DFT results

| Formula | Case | Functional | Remark | Total electron impact ionisation cross-section at 8 eV [Å²] | Total electron impact ionisation cross-section at 10 eV [Å²] | Total electron impact ionisation cross-section at 12 eV [Å²] | Total electron impact ionisation cross-section at 15 eV [Å²] | Total electron impact ionisation cross-section at 20 eV [Å²] | Total electron impact ionisation cross-section at 30 eV [Å²] |
|---|---|---|---|---|---|---|---|---|---|
| gaseous Fe(CO) | name: carbonyliron | binary-encounter-Bethe (BEB) theory on Hartree-Fock orbitals with an ωB97M-V threshold | not checked against measurements; Hartree-Fock's electronic state may differ from DFT's; a ground state's spin is unsure | 0.305 | 0.965 | 1.52 | 2.19 | 3.31 | 5.02 |
| gaseous AlMe2(OH2) | name: aquadimethylaluminium | binary-encounter-Bethe (BEB) theory on Hartree-Fock orbitals with an ωB97M-V threshold | not checked against measurements | 0.791 | 1.42 | 2.14 | 3.51 | 6.17 | 9.68 |